{"compound": "MgGa2SeS2Te", "space_group": "P1", "method": "rMS-RPBEl", "electron effective mass m* [m₀]": 0.25}
{"compound": "CsKPdCl4", "space_group": "Pmmm", "method": "LDA", "remark": "doubtful", "electron effective mass m* [m₀]": 1.23}
{"compound": "Mg3HgS2SeTe", "space_group": "Cm", "method": "r²SCAN", "electron effective mass m* [m₀]": 0.19}
{"compound": "ZrRhP", "space_group": "F-43m", "method": "LDA (VWN)", "remark": "doubtful", "electron effective mass m* [m₀]": 0.39}
{"compound": "Cd3HgS3Se", "space_group": "Amm2", "method": "r²SCAN+SOC", "electron effective mass m* [m₀]": 0.10}
{"compound": "In2Al4AsPSb4", "space_group": "Cm", "method": "HSE", "electron effective mass m* [m₀]": 0.13}
{"compound": "CsScSe2", "space_group": "R-3m", "method": "GGA-PBEsol", "electron effective mass m* [m₀]": 0.50}
{"compound": "BaSr2PbSb2O", "space_group": "I4mm", "method": "GGA-PBEsol", "electron effective mass m* [m₀]": 0.34}
{"compound": "MgLaCuP2", "space_group": "P3m1", "method": "OFR2", "electron effective mass m* [m₀]": 0.51}
{"compound": "LiMgZrAu", "space_group": "F-43m", "method": "r²SCAN", "electron effective mass m* [m₀]": 0.45}
{"compound": "Ca4P2HI", "space_group": "R-3m", "method": "LDA", "electron effective mass m* [m₀]": 0.59}
{"compound": "CdHfN2", "space_group": "I41/amd", "method": "WC", "electron effective mass m* [m₀]": 0.20}
{"compound": "CaTl2O2", "space_group": "R-3m", "method": "OFR2", "remark": "doubtful", "electron effective mass m* [m₀]": 0.89}
{"compound": "CsInBiH", "space_group": "P3m1", "method": "r²SCAN", "remark": "doubtful: the gap is so narrow that the bands may be inverted", "electron effective mass m* [m₀]": 0.03}
{"compound": "CsKLi2ZrSe4", "space_group": "P2", "method": "r²SCAN+D3(BJ)-ATM", "remark": "doubtful", "electron effective mass m* [m₀]": 1.45}
{"compound": "InGa2Te2Se", "space_group": "Cm", "method": "r²SCAN+D3(BJ)", "electron effective mass m* [m₀]": 0.22}
{"compound": "KLu2TaO6", "space_group": "C2/m", "method": "r²SCAN+D3(BJ)", "electron effective mass m* [m₀]": 1.37}
{"compound": "Ca2SnTe3", "space_group": "Immm", "method": "TASK", "electron effective mass m* [m₀]": 0.13}
{"compound": "Rb2SnBrI3", "space_group": "Immm", "method": "GGA-PBEsol", "electron effective mass m* [m₀]": 0.12}
{"compound": "PbHg2ZnTeS3", "space_group": "Pmm2", "method": "GGA-PBEsol", "electron effective mass m* [m₀]": 0.26}
{"compound": "Mg2Cd4SeSTe4", "space_group": "Cm", "method": "MS-PBEl", "electron effective mass m* [m₀]": 0.13}
{"compound": "Cu3TaS3Te", "space_group": "R3m", "method": "TM", "electron effective mass m* [m₀]": 1.21}
{"compound": "In2Ga3AlP6", "space_group": "P-4m2", "method": "r²SCAN", "remark": "doubtful", "electron effective mass m* [m₀]": 0.21}
{"compound": "Cs3RbAu2P2", "space_group": "Pm", "method": "GGA-PBEsol", "electron effective mass m* [m₀]": 0.38}